Simulation summary

crystal; symmetry; case; functional; result
HfZr2TiN4; P2/m; under biaxial strain of +1.2% in the (001) plane; r2SCAN; atomic volume 11.5 Å³/atom
PdNi3Si4; Pm; -; PBEsol; formation enthalpy -0.57 eV per atom